Calculated properties

When a free-standing (100) slab of tetragonal (P42/nmc) ZrO₂ with 8 cation layers (indices based on a 3.6 × 3.6 × 5.2 Å unit cell, F substituted for 3 O per 37 Å² on each face, 2 F per O removed) is calculated with r2SCAN+rVV10 (remark: not checked against measurements), the relative energy of the parent bulk polymorph, referenced to bulk monoclinic P21/c is 60.9 meV per cation.
We ran LDA on r2SCAN+rVV10 geometries on a free-standing (101) slab of polar orthorhombic (Pca21) Hf₀.₅Zr₀.₅O₂ with 8 cation layers (spontaneous polarization along c, Hf and Zr on alternating atomic planes, 2 F⁻ per 37 Å² added at the positive surface with an equal number of O exchanged for F at the negative one) (remark: not checked against measurements) and found that its relative energy of the parent bulk polymorph, referenced to bulk monoclinic P21/c is 43.3 meV per cation.
When a free-standing (001) slab of polar orthorhombic (Pca21) HfO₂ with 8 cation layers (26 Å² surface cell, each face with 2 O replaced at 2 F per O, polar along [001], faces identified by polarization as cut) is calculated with r2SCAN on r2SCAN+rVV10 geometries (remark: not checked against measurements), the relative energy of the parent bulk polymorph, referenced to bulk monoclinic P21/c is 61.7 meV per cation.